Calculated properties

| Formula | Symmetry | Case | Method | Volume per atom [Å^3/atom] |
|---|---|---|---|---|
| HfZr4C2N3 | R-3m | +1.2% uniaxial strain along [0001] | PET-OMat-S (machine-learned potential) | 12.5 |
| Li2NbOsS6 | R-3, No. 148 | - | SevenNet-l3i5 (machine-learned potential) | 17.9 |
| ordered Sb2S1.5Te1.5 | C2/m, No. 12 | external pressure of 2 GPa | PET-OMat-S+D3(BJ) (machine-learned potential) | 26.9 |
| SnSi6C7 | R3m, No. 160 | uniaxially strained by +2.4% along [0001] | PBEsol | 11.3 |